Calculated properties

r²SCAN+D4 run on orthorhombic SiTe(011) slab (Pnma, orthorhombic) finished: E_surf = 0.16 J m-2
r²SCAN run on hexagonal InPtSc(10-11) slab (P-62m, hexagonal) finished: E_surf = 1.30 J m-2
r²SCAN run on cubic Pd₇Mn(110) slab (Fm-3m, cubic) finished: E_surf = 1.78 J m-2
r²SCAN+rVV10 run on Ga4Bi3As (P-43m), (100) surface finished: E_surf = 0.64 J m-2
r²SCAN+rVV10 run on cubic GaIn₃Sb₄(111) slab (P-43m, cubic) finished: E_surf = 0.45 J m-2
r²SCAN run on orthorhombic V₄SiN₃(011) slab (Cmcm, orthorhombic) finished: E_surf = 1.54 J m-2
r²SCAN run on trigonal ZrMgN₂(11-20) slab (P3m1, trigonal) finished: E_surf = 1.94 J m-2
r²SCAN+rVV10 run on monoclinic Cs₂N₂Cl(110) slab (C2/m, monoclinic) finished: E_surf = 0.28 J m-2
r²SCAN run on orthorhombic BiY₄S₂(130) slab (Cmcm, orthorhombic) finished: E_surf = 0.76 J m-2
r²SCAN run on monoclinic Pt₈DyP₂(111) slab (C2/m, monoclinic) finished: E_surf = 1.51 J m-2
r²SCAN run on orthorhombic Bi₂₄O₄₁As₂(111) slab (P222, orthorhombic) (remark: perhaps lowered by a distortion) finished: E_surf = 0.56 J m-2
r²SCAN run on orthorhombic InYRaO₄(110) slab (Pca2₁, orthorhombic) (remark: perhaps lowered by a distortion) finished: E_surf = 0.86 J m-2
r²SCAN run on orthorhombic Ag₃MgY₄(001) slab (Pmmm, orthorhombic) finished: E_surf = 1.05 J m-2
r²SCAN run on monoclinic NbCuO₃(010) slab (C2/m, monoclinic) finished: E_surf = 0.81 J m-2
r²SCAN run on tetragonal Ga₅CoSc(102) slab (P4/mmm, tetragonal), NSP calculation finished: E_surf = 1.28 J m-2
r²SCAN+rVV10 run on NbICl3 (Immm), (103) surface finished: E_surf = 0.29 J m-2
r²SCAN run on orthorhombic InLa₂O(110) slab (Cmcm, orthorhombic) finished: E_surf = 0.80 J m-2
r²SCAN run on orthorhombic Sn₂IrCa(010) slab (Cmcm, orthorhombic) finished: E_surf = 0.74 J m-2
r²SCAN run on hexagonal Ta₄SrO₁₁(11-22) slab (P6₃22, hexagonal) finished: E_surf = 1.27 J m-2
r²SCAN run on Hg2Nb2O7 (Fd-3m), (211) surface (remark: may be polar) finished: E_surf = 1.06 J m-2
r²SCAN+rVV10 run on cubic ZrBa₆O₈(511) slab (Fm-3m, cubic) finished: E_surf = 0.77 J m-2
r²SCAN run on cubic Sn₁₂Pt₄Rb(310) slab (Im-3, cubic) finished: E_surf = 0.72 J m-2
r²SCAN run on CsCl-type GaRh(210) slab finished: E_surf = 1.52 J m-2
r²SCAN run on PbDy2O2 (I4/mmm), (101) surface finished: E_surf = 0.93 J m-2
r²SCAN run on monoclinic MnCuKSe₃(210) slab (P2₁/m, monoclinic) finished: E_surf = 0.32 J m-2
r²SCAN+rVV10 run on orthorhombic PbCsPS₄(110) slab (Pnma, orthorhombic) finished: E_surf = 0.29 J m-2
r²SCAN run on tetragonal AlZnTi₂(211) slab (P4/mmm, tetragonal) finished: E_surf = 1.97 J m-2
r²SCAN+rVV10 run on Zn3Al2Te6 (R3), (11-23) surface finished: E_surf = 0.55 J m-2
r²SCAN+rVV10 run on cubic SnTi₃(211) slab (Pm-3m, cubic) finished: E_surf = 1.89 J m-2
r²SCAN run on orthorhombic GaHf₃O(131) slab (Cmcm, orthorhombic) finished: E_surf = 1.86 J m-2
r²SCAN+rVV10 run on tetragonal AlHf₄Si(332) slab (I422, tetragonal) finished: E_surf = 2.43 J m-2
r²SCAN+rVV10 run on orthorhombic ZnBa₂Se₃(001) slab (Pnma, orthorhombic) finished: E_surf = 0.56 J m-2